Within ωB97X-D3(BJ), gaseous PH2Br⁺ (doublet, cation of: bromophosphine) is found to have a zero-point vibrational energy (ZPVE) of 0.496 eV. The etch step (*O)2Si(OH)2 + HF(g) → (*O)SiF(OH)2 + *OH (HF breaking the Si-O back bond, with a neighbouring group of the surface as the proton's relay) on hydroxylated α-quartz SiO2(0001) surface with a geminal silanol density of 9.7 OH/nm² (1.44 nm² cell) was studied in transition-state theory on ωB97M-V//r²SCAN+rVV10 with a CCSD(T) cluster correction (remark: r2SCAN+rVV10 missed its lab check on barriers; a higher saddle may lie on the way), where its log10 of the reaction rate per free site (s⁻¹) from the gas at 1 Torr and 25 °C equals -22.3, its log10 of the reaction rate per free site (s⁻¹) from the gas at 1 Torr and 250 °C equals -11.9, its log10 of the reaction rate per free site (s⁻¹) from the gas at 1 Torr and 600 °C equals -6.3, its log10 of the rate constant (s⁻¹) from the adsorbed state at 25 °C equals -19.1, its log10 of the rate constant (s⁻¹) from the adsorbed state at 250 °C equals -5.8 and its log10 of the rate constant (s⁻¹) from the adsorbed state at 600 °C equals 1.3. h-BN (monolayer, free-standing), defect: Ta_B was studied in dielectric-dependent range-separated hybrid r²SCAN (remark: such values missed their lab check), where its double donor level (+2/+1) above Ev equals -0.33 eV, its position of the +2/+1 defect transition level relative to E_vac equals -8.17 eV, its donor level (+1/0) above Ev equals 3.57 eV, its position of the +1/0 defect transition level relative to E_vac equals -4.27 eV, its acceptor level (0/-1) above Ev equals 6.28 eV and its position of the 0/-1 defect transition level relative to E_vac equals -1.56 eV. As on O's site in rhombohedral BaTiO3 [R3m] was studied in DFT-HSE06 (remark: a charge may not be stable; not checked against measurements), where its zero-phonon line (ZPL) for hole capture at q = -1 equals 2.91 eV, its reorganization energy for hole capture by the q = -1 defect equals 0.72 eV, its average vibrational quantum for hole capture by a center of charge -1 equals 66 meV, its Huang–Rhys factor (lower bound) for hole capture in the -1 charge state equals 10.9, its classical activation energy for non-radiative capture of a hole by the defect with charge -1 equals 1.68 eV and its luminescence peak if a centre of charge -1 captures a hole radiatively equals 2.19 eV. An O atom (bonded to 3 In and 1 Zn at 2.10 to 2.21 Å) in amorphous In-Ga-Zn oxide (In:Ga:Zn = 3:1:2) (defect-free, quenched sample 6) was studied in LAK on r²SCAN geometries (remark: such values missed their lab check; a learned potential made the glass), where its electric quadrupole coupling constant C_Q of the O-17 nucleus equals -2.08 MHz. Within HSE06 on r²SCAN geometries, an extra Ru atom in fluorosilicate glass (SiOF) with 7% F (charge +1, mean over cells) (remark: not checked against measurements; the glass is a bond-switching model) is found to have an overall barrier to travel 10 Å from the most stable position of 0.49 eV. A vanadium-for-Ti substitution in C54-titanium disilicide was studied in DFT-r2SCAN (remark: not checked against measurements), where its lowest principal value of the force dipole tensor (positive when it dilates the crystal) equals -5.2 eV, its median of the three elastic dipole tensor eigenvalues (positive when the crystal tends to expand) equals -4.5 eV and its P1 (elastic dipole principal values ordered P1 ≥ P2 ≥ P3, positive for dilatation of the crystal) equals -3.9 eV. A surface Si atom (bonded to 4 N; 3.6 Å below the adsorbate-free surface's top heavy atom) beside intact adsorbed Mo(NMe2)4 on amorphous Si3N4 with 4.3 NH2 and 4.3 NH per nm² (coverage 0.86 per nm²) was studied in r²SCAN+rVV10 (remark: one small patch, and a learned potential made the glass; the surface is metastable, as it has a lower form; partly dissociated, with a bond stretched by over 18%; a bond of the surface opens), where its shortest Si–N bond equals 1.73 angstrom and its Si-N bond length (max) equals 1.77 angstrom. the gas-phase dissociative ionization e⁻ + SFCl → SCl⁺ + F + 2 e⁻ was studied in CCSD(T)//ωB97X-D3(BJ) (remark: not checked against measurements), where its thermochemical threshold at 0 K equals 13.07 eV. the reaction TaH(Cp)* → Ta(Cp)* + H* on N-terminated ε-TaN(10-11) was studied in harmonic transition-state theory on rev-vdW-DF2 (remark: this method missed its lab check on barriers), where its log10 of the forward rate coefficient in s⁻¹ at 200 °C equals 8.0, its log10 of the forward rate coefficient in s⁻¹ at 300 °C equals 8.9, its log10 of the forward rate coefficient in s⁻¹ at 400 °C equals 9.6 and its log10 of the site-normalized backward rate constant in s⁻¹ at unit coverages, 300 °C equals 8.1. Within transition-state theory on optB88-vdW//r²SCAN+rVV10, the reaction Ru(EtCp)2 → C14H17Ru* + H* (by C-H scission, on the surface's metal atoms; Ru(EtCp)2 = bis(ethylcyclopentadienyl)ruthenium) at a full inhibitor layer of acetic acid (bound by AcOH → C2H3O2* + ½ H2; 5.6 per nm²) on clean (100) surface of TiN (1.78 nm² cell, gas at 10 Pa) (remark: not checked against measurements; from a constrained structure, not a true saddle; with estimated vibrations) is found to have an Arrhenius activation energy at 250 °C, relative to the adsorbed state of 3.05 eV, a log10(k/s⁻¹) from the adsorbed state at 250 °C of -15.9 and a base-10 logarithm of the reactive sticking coefficient, 250 °C of -28.0. Within DFT-r2SCAN, Pca2₁ HfO2 with 3.12% Ce on the cation sites (stress-free, one quasi-random Hf31CeO64 cell, uniform polarization reversal with the polar and spacer layers swapping roles) (remark: not checked against measurements; another path to the same state is lower) is found to have a switching barrier Eb of 61.1 meV per formula unit. One N2 molecule in non-crystalline Ta2O5 (at one cell's bottleneck, in a ring of 5 Ta and 5 O atoms, centred 1.58 Å from the nearest atom of the undisturbed glass, closest contact N to O 2.21 Å) was studied in r²SCAN+rVV10 (remark: not checked against measurements; a learned potential made the glass; bonds of the glass change), where its overall permeation barrier along the optimal minimum-energy path (MEP) through the glass, referenced to the isolated gas species equals 3.81 eV, its percolation barrier for diffusion through the glass, measured from the deepest site equals 3.15 eV and its zero-point contribution to the permeation barrier equals 0.08 eV. gaseous Ir(acac)(chd) (name: (acetylacetonato)(1,3-cyclohexadiene)iridium) was studied in binary-encounter-Bethe (BEB) theory on Hartree-Fock orbitals with an ωB97M-V threshold (remark: not checked against measurements; Hartree-Fock's electronic state may differ from DFT's), where its peak electron-impact total ionization cross section (TICS) equals 34.5 Å² and its electron ionization (EI) cross-section peak energy equals 78 eV. Within r²SCAN ΔSCF, Si_Zn in B4 zinc(II) oxide (charge +2, atom: O with 1 Si at 1.66 Å and 3 Zn at 2.14 to 2.15 Å, 1.7 Å from the defect) (remark: such values missed their lab check) is found to have an O 1s binding energy shift with respect to the pristine bulk of 2.08 eV, an O 1s BE shift due to initial-state effects, relative to the perfect lattice of 1.71 eV and a final-state relaxation contribution to the O 1s BE shift from the perfect-lattice value of 0.37 eV. the gas-phase ion-pair formation e⁻ + GeCl(NMe2) → GeCl⁺ + NMe2⁻ + e⁻ was studied in r²SCAN-D4//ωB97X-D3(BJ) (remark: not checked against measurements), where its thermochemical threshold at 0 K equals 10.25 eV.